{"compound": "Zn7S2Te5", "space_group": "R3m, #160", "method": "DFT (PBEsol)", "compression modulus [GPa]": 55}
{"compound": "W8Ru6CoNi", "space_group": "Cmmm, #65", "method": "DFT (PBEsol)", "formation enthalpy [eV atom⁻¹]": 0.04}
{"compound": "K3F2Br", "space_group": "Immm, #71", "system": "Te substituting for Br (TeBr), 1 of 5 replaced", "method": "HSE06 hybrid DFT", "remark": "doubtful: two programs disagree under PBEsol", "largest local spin magnetic moment μ_spin [μB]": 0.758}
{"compound": "TaNb5Ga2N2", "space_group": "Amm2, #38", "method": "DFT (PBEsol)", "density of states N(E) averaged over approximately EF ± 0.4 eV [states/eV per atom]": 0.469, "G_Hill [GPa]": 103.3, "E_VRH [GPa]": 268.7, "largest normal-mode wavenumber at the simulation cell's Brillouin-zone center [cm^-1]": 608.3, "ΔH_mix relative to Ta3GaN (Cmcm) and Nb3GaN (Cmcm) [meV atom⁻¹]": -2.933, "isotropic Poisson ratio (VRH)": 0.301}
{"compound": "Y3Co2Ni(110) slab", "space_group": "P4/mmm, #123", "system": "thickness t = 4.7 Å", "method": "r2SCAN meta-GGA", "near-EF spin polarization [%]": 3.00, "largest local spin magnetic moment μ_spin [μB]": 1.470}
{"compound": "Ca2GaBi4", "space_group": "I4/mmm, #139", "system": "neutral Ca vacancy defect (VCa), 28-atom supercell, elemental reference states", "method": "HSE06 hybrid DFT", "remark": "doubtful: it includes the strain energy of another functional's geometry", "energy of formation [eV]": 2.39}
{"compound": "Nb4W2C5", "space_group": "C2, #5", "system": "Se substituting for C (SeC) (site 4 of 5), 1 of 15 replaced", "method": "DFT (PBEsol)", "density of states N(E) averaged over approximately EF ± 0.4 eV [states/eV per atom]": 0.431}
{"compound": "YSc2O4", "space_group": "Cmcm, #63", "system": "neutral Sc-on-Y antisite (ScY), calculated in a cell of 42 atoms", "method": "HSEsol", "density of states N(E) averaged over approximately EF ± 0.4 eV [states/eV per atom]": 0.132}